Computed values

At the HSE06 hybrid DFT level, the chlorine-aluminum pair (ClO–AlZr) in monoclinic ZrO2 (P2_1/c, no. 14) (in its lowest form at each charge) (remark: not checked against measurements) shows a relaxation volume at charge -1, Fermi level at the top of the valence band of 6.2 Å³ and a relaxation volume (charge state -1, electron reservoir at the CBM) of 6.8 Å³. According to rev-vdW-DF2, the reaction HfCpCl2* → HfCl2* + (Cp)* on Si-terminated HfSi(210) (axes b < c < a) (remark: this method puts whole depositions too far uphill) has a reaction energy at infinite separation of the adsorbed species of 0.82 eV. According to optB88-vdW//rev-vdW-DF2, the reaction Ni(EtCp)2* → Ni(EtCp)* + (EtCp)* on Ni/Si-terminated NiSi(111) precovered with 3.9 I per nm² (1.54 nm² cell) (remark: the same calculation in rev-vdW-DF2 missed its lab check on clean surfaces' barriers; the barrier may be too high, as the path starts above the reactants' lowest state; the clean surface's value is doubtful) has a transition-state destabilization relative to the clean surface, both energies referenced to the gas (positive = less stable) of 0.89 eV. At the HSE06 hybrid DFT level, phosphorus incorporated on the oxygen sublattice (PO) in rutile SnO2 (net spin 1 μB at charge +4 and 0 μB at charge +3) (remark: it has rearranged away from the named sites; one charge is never the lowest (negative U); the same atoms are lower as another defect; an unsure charge correction; from an extrapolated curve; such barriers missed their lab check, and real ones can be far lower) shows a ΔEb for electron capture, q = +4 (classical, from potential energy curves along the configuration coordinate) of 0.00 eV, a Marcus-theory energy barrier to electron capture, initial charge +4 of 0.00 eV and a Marcus hole-capture barrier, q = +3 of 2.10 eV. At the r2SCAN molecular dynamics level, one impact of a neutral 75 eV Ar atom on fluorine-terminated silicon (100) in the 2×1 reconstruction (one F at each end of every dimer) (incident along the normal, aimed at a point 0.1 Å from the highest atom, which is F, on a line that passes 0.11 Å from F 1.5 Å above the top and 0.60 Å from Si at the top, slab at 0 K) (remark: not checked against measurements; the slab is thin for this impact; one trajectory, not a mean) shows an E_kin(reflected Ar) of 0.60 eV, a retained energy fraction of reflected Ar of 0.8 %, a final polar angle of the scattered Ar atom relative to the surface normal of 53 ° and a deflection angle of the reflected Ar from its incoming direction of 127 °. According to HISS, aluminum incorporated on the titanium sublattice (AlTi) in anatase (TiO2) (net spin 2 μB at charge +1 and 1 μB at charge 0) (remark: the same atoms are lower as another defect; the carrier changes its orbital on the way; the host also self-traps holes; such barriers missed their lab check, and real ones can be far lower) has a Marcus hole-capture barrier, q = 0 of 0.02 eV. According to r2SCAN meta-GGA, dissolved Cr in WN (Pm-3m) (rich limits set by the pure elements or spontaneous vacancies, ignoring other compounds) (remark: not checked against measurements) has an activation energy for interstitial diffusion at equilibrium under W-rich conditions, referenced to the most stable site of 6.16 eV and an activation energy for interstitial diffusion at equilibrium under N-rich conditions, referenced to the most stable site of 6.16 eV. At the LAK on r2SCAN geometries level, a Zn atom (with a share of the trapped electrons; neighbours O at 2.01, 2.04 and 2.04 Å; nearest metal Zn at 2.45 Å; 1.74 Å from the defect) at an O vacancy holding one H (charge -1; as H on metal; the missing O was bonded to 4 Zn; nearest metals Zn at 1.7 Å, Zn at 1.7 Å, Zn at 1.9 Å, Zn at 2.3 Å and Zn at 3.2 Å) in amorphous In-Zn oxide (In:Zn = 1:2) (remark: such values missed their lab check; a learned potential made the glass; it may ionize in a larger cell; metals trap two of the electrons, and in HSE06 such forms are almost never as stable as charge +1) shows a ⁶⁷Zn quadrupole coupling constant (C_Q) of -13.0 MHz and an electric-field-gradient (EFG) asymmetry η of 0.38. According to LAK on r2SCAN geometries, an O atom (bonded to 1 Ga and 2 Zn; 3.37 Å from the defect) at an O vacancy holding one H (charge +1; as H on metal; the missing O was bonded to 2 Ga and 1 Zn; nearest metals Ga at 1.8 Å, Zn at 2.0 Å, Ga at 2.8 Å, Ga at 3.5 Å and Ga at 3.6 Å) in amorphous Ga-Zn oxide (Ga:Zn = 1:1) (remark: such values missed their lab check; a learned potential made the glass) has a ¹⁷O quadrupole coupling C_Q (eQV_zz/h) of -4.62 MHz. At the HSE06 hybrid DFT level, tellurium incorporated on the selenium sublattice (TeSe) in Ge4 S1 Se3 (P-1, no. 2) (an ordered alloy, on the 2i site with 3 Ge neighbours at a mean 2.56 Å) shows a nearest-neighbour Te–Ge distance, charge state 0 of 2.71 Å and an off-centre displacement of the Te atom at charge 0 of 0.12 Å. According to RPBE//r2SCAN+rVV10, the ligand transfer F* + TaCl5 → Cl* + TaFCl4, which hands Cl to a top Zn atom (originally bonded to 4 F and 1 O) on fluorinated ZnO(10-10) in the wurtzite structure, 11.9×10¹⁴ F/cm² (1.34 nm² cell) (remark: r2SCAN+rVV10 missed its lab check on barriers; a higher saddle may lie on the way; a lower path may exist; the surface is metastable, as it has a lower form) has an Ea from the adsorbed state of -0.04 eV, a transition-state energy relative to the separated reactants of 0.00 eV and an energy barrier of the back reaction from the adsorbed products of 0.16 eV. At the r2SCAN+rVV10 level, the etch step (*O)SiF3 + HF(g) + H2O(g) → *OH + H2O(g) + SiF4(g) (HF breaking the last Si-O back bond, with H2O as the proton's relay; once the site has reacted with 2 HF) on α-cristobalite SiO2(101) with 4.9 NH2 per nm² (1.63 nm² cell) (remark: a proton is already shared or passed in the adsorbed state; the surface is metastable, as it has a lower form) shows a zero-point contribution to the pre-reaction co-adsorption energy of the two molecules of 0.14 eV.